First-principles data

When Ba2AgCuAl6 [R-3m] is calculated with PET-OMat-S (machine-learned potential), the atomic volume is 23.9 Å³/atom. We ran HISS on CaAl2Si2 [P63/mmc] and found that its N(E) within ~0.2 eV of EF is 0.100 states/eV per atom. When Cd3HgSe4 [R3m] is calculated with optB88-vdW, the atomic volume is 29.8 Å³/atom. We ran SevenNet-0 (machine-learned potential) on Pt4NbV3 [I4/mmm] and found that its incompressibility is 250 GPa. When WMoCSi [Pmm2] is calculated with DFT (r2SCAN), the unit-cell edge length a is 2.928 Å, the lattice constant b is 3.059 Å, the c lattice constant is 5.748 Å, the crystal density is 10.32 g/cc and the mean NN distance is 2.285 Å. We ran r2SCAN+D3(BJ) on Sr3Sc2Au2O5Se2 [I4/mmm] and found that its lowest zone-center optical phonon frequency (negative if imaginary) is -68.99 cm⁻¹. We ran DFT (LDA) on BaTe3 [Cmcm] and found that its atomic volume is 36.7 Å³/atom. We ran DFT (r2SCAN) on Au3N [Pm-3m] and found that its crystal density is 12.79 g/cc, its mean NN distance is 2.141 Å, its unit-cell edge length a is 4.282 Å and its mean Au-site bond distance (CN = 2) is 2.141 Å.